Simulation summary

Compound; Space group; Case; Method; Computed min. direct gap [eV]
BAlAs2; No. 25; under biaxial strain of +3% in the (001) plane; SCAN+rVV10; 0.472
MgBa2P2; No. 36; -; DD-r2SCANH; 2.106